Pd2Si in P-62m, r2SCAN structure by r2SCAN + Boltzmann transport with a constant mean free path (remark: this method missed its lab check; the mean Hall coefficient's sign depends on the scattering that is assumed; the bands' parts of the mean Hall coefficient nearly cancel, so unequal scattering could change even its sign) => ordinary RH (B ∥ a, B → 0, 295 K) 5.77 ×10⁻¹⁰ m³/C, 295 K low-field ordinary Hall coefficient (B along c, electrons negative, holes positive) -4.72 ×10⁻¹⁰ m³/C, orientation-averaged normal Hall coefficient at 295 K (low field, negative for n-type conduction) 2.27 ×10⁻¹⁰ m³/C
scandium iridium silicide ScIr3Si7 in R-3c, r2SCAN-relaxed structure by r2SCAN + Boltzmann transport with a constant mean free path (remark: this method missed its lab check; its Fermi surface is small, so slight doping could change this greatly; the mean Hall coefficient's sign depends on the scattering that is assumed) => ordinary RH (B ∥ a, B → 0, 295 K) -45.8 ×10⁻¹⁰ m³/C, 295 K low-field ordinary Hall coefficient (B along c, electrons negative, holes positive) -247 ×10⁻¹⁰ m³/C, orientation-averaged normal Hall coefficient at 295 K (low field, negative for n-type conduction) -113 ×10⁻¹⁰ m³/C
Na-Ag compound NaAg2 in Fd-3m, r2SCAN-relaxed structure by HSE06 + Boltzmann transport with a constant relaxation time (remark: the same calculation in r2SCAN missed its lab check on Hall coefficients for a constant mean free path) => ordinary low-field Hall coefficient RH at 295 K (negative for electrons) -1.43 ×10⁻¹⁰ m³/C
Cu-Au compound CuAu3 in Pm-3m, r2SCAN-relaxed structure by r2SCAN with spin–orbit coupling + Boltzmann transport with a constant relaxation time (remark: the same calculation in r2SCAN missed its lab check on Hall coefficients for a constant mean free path) => ordinary low-field Hall coefficient RH at 295 K (negative for electrons) -0.407 ×10⁻¹⁰ m³/C
anyuiite (AuPb2), r2SCAN-relaxed structure by PBEsol + Boltzmann transport with a constant relaxation time (remark: the same calculation in r2SCAN missed its lab check on Hall coefficients for a constant mean free path) => ordinary RH (B ∥ a, B → 0, 295 K) -1.55 ×10⁻¹⁰ m³/C, 295 K low-field ordinary Hall coefficient (B along c, electrons negative, holes positive) 1.53 ×10⁻¹⁰ m³/C, orientation-averaged normal Hall coefficient at 295 K (low field, negative for n-type conduction) -0.521 ×10⁻¹⁰ m³/C
L12 LuGa3, r2SCAN-relaxed structure by r2SCAN with spin–orbit coupling + Boltzmann transport with a constant relaxation time (remark: the same calculation in r2SCAN missed its lab check on Hall coefficients for a constant mean free path) => ordinary low-field Hall coefficient RH at 295 K (negative for electrons) -2.51 ×10⁻¹⁰ m³/C
Lu-Pd compound LuPd3 in Pm-3m, r2SCAN-relaxed structure by PBEsol + Boltzmann transport with a constant relaxation time (remark: the same calculation in r2SCAN missed its lab check on Hall coefficients for a constant mean free path) => ordinary low-field Hall coefficient RH at 295 K (negative for electrons) 1.44 ×10⁻¹⁰ m³/C
A15 V3Sb in Pm-3n, r2SCAN structure by HSE06 + Boltzmann transport with a constant relaxation time (remark: the same calculation in r2SCAN missed its lab check on Hall coefficients for a constant mean free path; this method found a gap on its coarse mesh, which may be false) => ordinary low-field Hall coefficient RH at 295 K (negative for electrons) -10.3 ×10⁻¹⁰ m³/C
TaNi2TeSe in Pnma, relaxed using the r2SCAN functional, b the shortest axis and c the longest by r2SCAN + Boltzmann transport with a constant relaxation time (remark: this method missed its lab check on Hall coefficients for a constant mean free path; without dispersion, so weakly bound layers or chains may lie too far apart; a component's sign depends on the scattering that is assumed; so anisotropic that a polycrystal's value can lie far from the mean; numerically unsure, as it hardly conducts in one direction) => ordinary RH (B ∥ a, B → 0, 295 K) -1.92 ×10⁻¹⁰ m³/C, weak-field ordinary Hall coefficient at 295 K with the magnetic field along the b axis 0.260 ×10⁻¹⁰ m³/C, 295 K low-field ordinary Hall coefficient (B along c, electrons negative, holes positive) 6.17 ×10⁻¹⁰ m³/C, orientation-averaged normal Hall coefficient at 295 K (low field, negative for n-type conduction) 1.51 ×10⁻¹⁰ m³/C
hafnium copper germanide Hf2CuGe4 in Cmcm, r2SCAN-relaxed structure, c < a < b by PBEsol + Boltzmann transport with a constant relaxation time (remark: the same calculation in r2SCAN missed its lab check on Hall coefficients for a constant mean free path; a component's sign depends on the scattering that is assumed; so anisotropic that a polycrystal's value can lie far from the mean) => ordinary RH (B ∥ a, B → 0, 295 K) 9.28 ×10⁻¹⁰ m³/C, weak-field ordinary Hall coefficient at 295 K with the magnetic field along the b axis -0.297 ×10⁻¹⁰ m³/C, 295 K low-field ordinary Hall coefficient (B along c, electrons negative, holes positive) 6.83 ×10⁻¹⁰ m³/C, orientation-averaged normal Hall coefficient at 295 K (low field, negative for n-type conduction) 5.27 ×10⁻¹⁰ m³/C
Zr-Ir compound ZrIr in Cmcm, r²SCAN geometry, a < c < b setting by r2SCAN + Boltzmann transport with a constant relaxation time (remark: this method missed its lab check on Hall coefficients for a constant mean free path; a component's sign depends on the scattering that is assumed; so anisotropic that a polycrystal's value can lie far from the mean) => ordinary RH (B ∥ a, B → 0, 295 K) 13.2 ×10⁻¹⁰ m³/C, weak-field ordinary Hall coefficient at 295 K with the magnetic field along the b axis -0.576 ×10⁻¹⁰ m³/C, 295 K low-field ordinary Hall coefficient (B along c, electrons negative, holes positive) 2.58 ×10⁻¹⁰ m³/C, orientation-averaged normal Hall coefficient at 295 K (low field, negative for n-type conduction) 5.06 ×10⁻¹⁰ m³/C
hafnium silicide Hf5Si3 in P63/mcm, r2SCAN-relaxed structure by r2SCAN with spin–orbit coupling + Boltzmann transport with a constant relaxation time (remark: the same calculation in r2SCAN missed its lab check on Hall coefficients for a constant mean free path; the mean Hall coefficient's sign depends on the scattering that is assumed) => ordinary RH (B ∥ a, B → 0, 295 K) -0.933 ×10⁻¹⁰ m³/C, 295 K low-field ordinary Hall coefficient (B along c, electrons negative, holes positive) 7.37 ×10⁻¹⁰ m³/C, orientation-averaged normal Hall coefficient at 295 K (low field, negative for n-type conduction) 1.83 ×10⁻¹⁰ m³/C
rhodium antimonide Rh2Sb in Pnma, relaxed using the r2SCAN functional, b the shortest axis and c the longest by r2SCAN + Boltzmann transport with a constant relaxation time (remark: this method missed its lab check on Hall coefficients for a constant mean free path) => ordinary RH (B ∥ a, B → 0, 295 K) 0.756 ×10⁻¹⁰ m³/C, weak-field ordinary Hall coefficient at 295 K with the magnetic field along the b axis 7.31 ×10⁻¹⁰ m³/C, 295 K low-field ordinary Hall coefficient (B along c, electrons negative, holes positive) 3.57 ×10⁻¹⁰ m³/C, orientation-averaged normal Hall coefficient at 295 K (low field, negative for n-type conduction) 3.88 ×10⁻¹⁰ m³/C
NiSi in Pmmn, r2SCAN structure, axes a < b < c by LAK + Boltzmann transport with a constant relaxation time (remark: the same calculation in r2SCAN missed its lab check on Hall coefficients for a constant mean free path; the mean Hall coefficient's sign depends on the scattering that is assumed) => ordinary RH (B ∥ a, B → 0, 295 K) 3.00 ×10⁻¹⁰ m³/C, weak-field ordinary Hall coefficient at 295 K with the magnetic field along the b axis -0.497 ×10⁻¹⁰ m³/C, 295 K low-field ordinary Hall coefficient (B along c, electrons negative, holes positive) 1.87 ×10⁻¹⁰ m³/C, orientation-averaged normal Hall coefficient at 295 K (low field, negative for n-type conduction) 1.46 ×10⁻¹⁰ m³/C
Pb2P3O10 in Cm, r2SCAN-relaxed structure, c < a < b by r2SCAN + Boltzmann transport with a constant relaxation time (remark: this method missed its lab check on Hall coefficients for a constant mean free path; a component's sign depends on the scattering that is assumed; so anisotropic that a polycrystal's value can lie far from the mean) => orientation-averaged normal Hall coefficient at 295 K (low field, negative for n-type conduction) 3.71 ×10⁻¹⁰ m³/C
scandium nickel carbide Sc3NiC4 in Immm, crystal structure from r²SCAN, cell edges a, b, c in order of increasing length by r2SCAN + Boltzmann transport with a constant relaxation time (remark: this method missed its lab check on Hall coefficients for a constant mean free path; the mean Hall coefficient's sign depends on the scattering that is assumed; so anisotropic that a polycrystal's value can lie far from the mean) => ordinary RH (B ∥ a, B → 0, 295 K) 11.7 ×10⁻¹⁰ m³/C, weak-field ordinary Hall coefficient at 295 K with the magnetic field along the b axis 2.83 ×10⁻¹⁰ m³/C, 295 K low-field ordinary Hall coefficient (B along c, electrons negative, holes positive) 7.45 ×10⁻¹⁰ m³/C, orientation-averaged normal Hall coefficient at 295 K (low field, negative for n-type conduction) 7.31 ×10⁻¹⁰ m³/C